Simulation summary

[r2SCAN] HgBe3S2Se2 [Pmm2]: maximum first-shell Be–neighbour separation r_max = 2.250 angstrom